crystal & space group & method & result \\
\hline
tetragonal AsBaFeO & P4/nmm & DFT-r2SCAN & net magnetic moment 0.08 μB/atom \\
monoclinic C$_8$H$_{24}$N$_7$Ta & C2/m & r2SCAN+rVV10 & cohesive energy with spin-orbit coupling 4.13 eV/atom \\
tetragonal CaNRh & P4/mmm & DFT-r2SCAN & unscreened plasma energy of free electrons 5.96 eV; least unscreened plasma energy over polarisations 2.59 eV; lowest plasmon 4.41 eV; width of clear window above plasmon 0.00 eV; plasmonic quality −ε1/ε2 at 633 nm 0.44; sunlight absorbed by an opaque piece 41 % \\
tetragonal B$_2$C$_6$F$_8$O$_6$Ru & I4/m & r2SCAN+rVV10 & electrons per atom (filled shells, Ru 4d) 7.0; band centre from the valence band top (filled shells, Ru 4d) -1.88 eV; electrons per atom (filled shells, B 2p) 0.8; band centre from the valence band top (filled shells, B 2p) -3.98 eV; electrons per atom (filled shells, C 2p) 2.0; band centre from the valence band top (filled shells, C 2p) -4.25 eV \\
orthorhombic NaPSi & Cmcm & DFT-r2SCAN & plasma frequency 0.56 eV; rms Fermi velocity 2.56 ×10⁵ m/s; resistivity times mean free path 456 ×10⁻¹⁶ Ω m²; lowest plasma frequency 0.23 eV; highest plasma frequency 0.76 eV; resistivity times mean free path along best axis 266 ×10⁻¹⁶ Ω m² \\
rhombohedral CoFe$_3$Zr$_2$ & R-3m & DFT-r2SCAN & log moment slope with log volume 1.16; hydrostatic bulk modulus 140 GPa \\
BaLaPd4Sn2 & P-6m2 & DFT-r2SCAN & permittivity at 633 nm (ε1) 1.3; permittivity at 633 nm (ε2) 7.4 \\
PrB4 & P4/mbm & DFT-r2SCAN & resistivity times mean free path along worst axis 49.0 ×10⁻¹⁶ Ω m² \\
trigonal AgF$_6$NaSi & P312 & DFT-HSE06 & calculated band gap 5.11 eV \\
monoclinic Br$_8$NpPb$_2$Tl & P2/m & r2SCAN+U & nearest neighbours (Np–Br) 2.90 Å; nearest neighbours (Pb–Br) 2.95 Å; nearest neighbours (Tl–Br) 3.25 Å \\
tetragonal FePdPt$_2$ & P4/mmm & DFT-r2SCAN & site moments (Fe) 3.36 μB; site moments (Pd) 0.19 μB; site moments (Pt) 0.35 μB \\
monoclinic C$_7$H$_5$NO$_5$Pb & P2$_1$/c & r2SCAN+rVV10 & shear modulus 9.6 GPa; Young's modulus 26.0 GPa; Poisson ratio 0.36; density 3.34 g/cm³; hydrostatic bulk modulus 26.3 GPa; universal anisotropy index 4.6 \\